Calculated properties

Ag4Ru4O13 (silver ruthenium oxide) in #13, neutral V_{O} defect, μ_O at the O-rich limit
functional: r2SCAN
defect formation energy: 0.67 eV

AlBaO6SrTa in #216, neutral V_{O} defect, μ_O at the O-rich limit
functional: HSEsol
defect formation energy: 6.91 eV

PbAl12O19 in P63/mmc, neutral O vacancy, O-rich
functional: r2SCAN
defect formation energy: 6.39 eV

PdCu2Be6 intermetallic in #166, neutral V_{Be} defect, μ_Be at the Be-rich limit
functional: r²SCAN+rVV10
defect formation energy: 0.93 eV